Calculated properties

compound	space group	theory	mean electron mass [electron masses]
Tl₂SrCaCl₆	#146	r²SCAN+rVV10	0.97
RbKTl₂I₄	#10	r²SCAN+rVV10	0.45
C8H17ClF2N3O2P	P-1	r²SCAN+rVV10	34.00
Ba₂CdPoO₆	#225	DFT (r2SCAN)	0.18